DFT results

According to hybrid DFT (HSE06), AlIrI<sub>2</sub>Br<sub>4</sub> (space group C2/c, no. 15) has a calculated band gap of 2.87 eV.
According to hybrid DFT (HSE06), AgPH<sub>2</sub>S (space group P2<sub>1</sub>/c, no. 14) has a calculated band gap of 3.02 eV.
According to hybrid DFT (HSE06), LiCa<sub>2</sub>AsSe (space group P6<sub>3</sub>/mmc, no. 194) has a calculated band gap of 2.05 eV.
At the r²SCAN+rVV10 level, MgZn<sub>2</sub>Be<sub>2</sub>Te<sub>5</sub> (space group C2, no. 5) shows a calculated band gap of 2.46 eV.
At the hybrid DFT (HSE06) level, KBeSb (space group P4/nmm, no. 129) shows a calculated band gap of 0.57 eV.
At the hybrid DFT (HSE06) level, SeS3 (space group P21) shows a calculated band gap of 2.59 eV.
According to hybrid DFT (HSE06), cubic perovskite TlMgF<sub>3</sub> has a calculated band gap of 5.24 eV.
At the hybrid DFT (HSE06) level, CaHf(BO<sub>3</sub>)<sub>2</sub> (space group R-3, no. 148) shows a calculated band gap of 6.98 eV.
According to r²SCAN+U, Co<sub>2</sub>As<sub>2</sub>O<sub>5</sub> (space group C2, no. 5) has a calculated band gap of 2.95 eV.
According to DD-RSH-CAM with spin-orbit coupling, CuBe2GaTe4 (space group I-4) has a calculated band gap of 1.57 eV.
At the hybrid DFT (HSE06) level, RaIr2P2 (space group P3221) shows a calculated band gap of 0.37 eV.
According to r²SCAN+rVV10, BaYAgS<sub>3</sub> (space group Cmcm, no. 63) has a calculated band gap of 1.93 eV.
At the r²SCAN0 level, Cs<sub>15</sub>AgCa<sub>16</sub>I<sub>16</sub>Br<sub>32</sub> (space group Cm, no. 8) shows a calculated band gap of 5.78 eV.
According to HSE06+D3, Ti<sub>13</sub>P<sub>2</sub>S<sub>27</sub> (space group R3, no. 146) has a calculated band gap of 0.42 eV.
At the DFT (r2SCAN) level, In<sub>2</sub>P<sub>3</sub>N<sub>7</sub> (space group P-42<sub>1</sub>m, no. 113) shows a calculated band gap of 2.13 eV.
At the an optimally tuned hybrid with spin-orbit coupling level, Mg2SeS (space group R-3m) shows a calculated band gap of 3.51 eV.